Simulation summary

Task: estimate the SCAN result for HfSnTe4 (I-4) (+2.4% biaxial strain in the (001) plane, other dimensions held).
Answer: calculated energy gap 0.48 eV

Q: What does PBEsol give for InGa2As3 (C2221)?
A: The a-axis length is 5.815 Å, the unit-cell parameter b is 17.37 Å, the unit cell dimension c is 5.801 Å, the density is 5.429 g cm⁻³ and the average nearest-neighbour interatomic distance is 2.484 Å.

Task: estimate the LDA result for Al2 Ta1 Ti1 (C2/m) (uniaxial strain ∥ [010]: -0.75%).
Answer: density of states within about 0.4 eV of the Fermi energy 0.622 states/eV per atom

Q: What does PBEsol give for Cr2Te3 (R-3)?
A: The highest spin magnetic moment among all atomic sites is 2.690 Bohr magnetons.
Experiment gives Cr2Te3 (P-31c) an ordered moment of 2.1 μB (for Cr, neutron diffraction).